Computed values

With r2SCAN+rVV10, we obtain for MgB₇(011) [Imma] with a Pd₃S(001) [Cmcm] overlayer (remark: this method failed a lab check: work of separation) a W_sep of 2.70 J/m2.